Simulation summary

- BAl3As2P2 [No. 6]: SevenNet-0 (machine-learned potential) formation energy per atom -0.3 eV atom⁻¹
- MoWSi3C5 [No. 160]: SevenNet-l3i5 (machine-learned potential) formation energy per atom 0.1 eV atom⁻¹
- SrSnZr2O6 [R3]: r2SCAN meta-GGA (remark: doubtful: two programs disagree under PBEsol) formation energy per atom -3.1 eV atom⁻¹
- SrB2Te4 [No. 97]: RPA@r2SCAN (remark: doubtful: it includes the strain energy of another functional's geometry) formation energy per atom -0.4 eV atom⁻¹
- Fe7Hf2 [No. 12]: r2SCAN meta-GGA formation energy per atom -0.1 eV atom⁻¹
- KMnAs [P4/nmm]: DFT-LDA (remark: not the ground state; doubtful: it includes the strain energy of another functional's geometry) formation energy per atom -0.2 eV atom⁻¹
- CoRbS2 [No. 166]: RPA@r2SCAN (remark: doubtful: it includes the strain energy of another functional's geometry) formation energy per atom -0.8 eV atom⁻¹
- Li3SbTe4 [No. 65]: r2SCAN-L (remark: doubtful: it includes the strain energy of another functional's geometry) formation energy per atom -0.5 eV atom⁻¹
- PtSn2TaS8 [No. 156]: BEEF-vdW (remark: doubtful: it includes the strain energy of another functional's geometry) formation energy per atom -0.5 eV atom⁻¹
- Al5Ni2Zr [No. 139]: AM05 (remark: doubtful: it includes the strain energy of another functional's geometry) formation energy per atom -0.6 eV atom⁻¹
- NbWSi4C6 [No. 156]: DFT (PBEsol) formation energy per atom 0.1 eV atom⁻¹
- ZrSnPt2Se8 [P1]: rev-vdW-DF2 formation energy per atom -0.6 eV atom⁻¹